Calculated properties

crystal; symmetry; method; static dielectric constant
RbKLi2Te2; P4mm; DFT (PBEsol); 8.6